[PBE+SOC] TaSiC2 (P3m1): electronic density of states near the Fermi level (within about 0.4 eV) = 0.305 states/eV per atom
[r2SCAN meta-GGA] MnCr2O4 (manganese chromium oxide) (F-43m, No. 216), ε_biax = +2% in the (001) plane: net spin moment = 0.86 μ_B/atom; vs experiment: unstrained MnCr2O4 (spinel, Fd-3m): saturation moment per atom = 0.171 μB (4 K)
[GGA-PBE] Ru2GeSi (P2_1, No. 4), uniaxial strain ε = +0.8% along [010]: cell parameter a = 4.795 Å, length of lattice vector b = 4.855 Å, unit cell dimension c = 4.810 Å, theoretical density = 8.986 g/cm³, mean nearest-neighbor separation = 2.431 Å, shortest Ru nearest-neighbour distance = 2.416 Å
[MACE-MPA-0 (machine-learned potential)] LiBiO2 (R-3m): lowest optical phonon frequency at Γ (imaginary shown as negative) = -162.6 cm⁻¹